Calculated properties

Crystal  Space group  Theory  Result
Sc3Mn4Ge4  Immm  r2SCAN  DOS at E_F 0.71 per eV per atom
Ra2AgF6  Cmce  r2SCAN  magnetic moment 0.11 μ_B/atom
CrSr2O3Cl  P4/nmm  r²SCAN+U  energy offset ΔE to the next same-spin valence band 0.00 eV
Pd3AgNa4O8  C2/m  r2SCAN  principal component of the electric field gradient at the silver site 8.88 ×10²¹ V/m²; η_Q(Ag) 0.29
Sn2GaTa5  I4/mcm  r2SCAN  imaginary dielectric function ε_2 (interband only) at 0.5 eV 55; imaginary dielectric function ε_2 (interband only) at 0.75 eV 39; imaginary dielectric function ε_2 (interband only) at 1 eV 32; imaginary dielectric function ε_2 (interband only) at 1.25 eV 28; imaginary dielectric function ε_2 (interband only) at 1.5 eV 24; imaginary dielectric function ε_2 (interband only) at 2 eV 22
Pd6WMg  P4/mmm  r2SCAN  ε_1 at 633 nm 2.4; ε_2 at 633 nm 36
Ir3TiCa2  P6_3/mmc  r2SCAN  elastic constant C11 247 GPa; elastic constant C12 108 GPa; elastic constant C13 94.2 GPa; elastic constant C33 238 GPa; elastic constant C44 31.5 GPa
CrSr2Cl6  P2_1/c  r²SCAN+U+rVV10  shortest Cr–Cl distance 2.38 Å; shortest Sr–Cl distance 2.94 Å